At the r²SCAN with semicore states level, an O atom (bonded to 2 In and 1 Zn at 1.99 to 2.08 Å) in a-InGaZnO4 (low density, 4.75 g/cc) (defect-free, quenched sample 7) (remark: such values missed their lab check; a learned potential made the glass) shows an electric quadrupole coupling constant C_Q of the O-17 nucleus of 4.83 MHz.